Compound, Symmetry, Method, Result
BaO2Pb2S, #11, r²SCAN+rVV10, shortest Pb–O bond length 2.19 Å; shortest Ba–O bond length 2.64 Å; shortest Pb–S bond length 2.70 Å
TiAgSn, P63/mmc, DFT (r2SCAN), shortest Ag–Sn bond length 2.69 Å; nearest-neighbour Ti–Ti distance 3.05 Å
Ba5Sr7, #12, DFT (r2SCAN), nearest-neighbour Sr–Sr distance 4.21 Å; shortest Ba–Sr bond length 4.23 Å
K2O4PuY, #10, DFT (r2SCAN), shortest Y–O bond length 2.31 Å; shortest Pu–O bond length 2.37 Å; shortest K–O bond length 2.78 Å
BrCrLaO4, #12, DFT (r2SCAN), shortest Cr–O bond length 1.62 Å; shortest La–O bond length 2.47 Å; shortest La–Br bond length 3.00 Å
Rh3Zn2Si2, R-3m, DFT (r2SCAN), shortest Rh–Si bond length 2.39 Å; shortest Rh–Zn bond length 2.60 Å
RhV3, #63, DFT (r2SCAN), nearest-neighbour V–V distance 2.53 Å; shortest V–Rh bond length 2.59 Å
Ca2N6Ra3Si2, #15, DFT (r2SCAN), shortest Si–N bond length 1.74 Å; shortest Ca–N bond length 2.37 Å; shortest Ra–N bond length 2.74 Å
KLi2PSe4, #121, r²SCAN+rVV10, shortest P–Se bond length 2.21 Å; shortest Li–Se bond length 2.62 Å; shortest K–Se bond length 3.26 Å
Ni3Rh4, #71, DFT (r2SCAN), nearest-neighbour Ni–Ni distance 2.56 Å; shortest Ni–Rh bond length 2.58 Å; nearest-neighbour Rh–Rh distance 2.62 Å
C13H19NO3, #2, r²SCAN+rVV10, shortest H–O bond length 0.97 Å; shortest H–N bond length 1.01 Å; shortest C–H bond length 1.08 Å; shortest C–O bond length 1.25 Å; nearest-neighbour C–C distance 1.38 Å
IrPd2Sc3, #65, DFT (r2SCAN), shortest Sc–Ir bond length 2.79 Å; shortest Sc–Pd bond length 2.81 Å
ZnTeO4, C2/c, DFT (r2SCAN), shortest Te–O bond length 1.88 Å; shortest Zn–O bond length 1.94 Å
Ag2Cl8RuSr, #2, r²SCAN+rVV10, shortest Ru–Cl bond length 2.30 Å; shortest Ag–Cl bond length 2.55 Å; shortest Sr–Cl bond length 2.87 Å
Br8Cu2KTc, #2, r²SCAN+rVV10, shortest Cu–Br bond length 2.36 Å; shortest Tc–Br bond length 2.48 Å; shortest K–Br bond length 3.20 Å
Br2Cl4Rb2V, #139, r²SCAN+U+rVV10, shortest V–Cl bond length 2.31 Å; shortest V–Br bond length 2.51 Å; shortest Rb–Br bond length 3.52 Å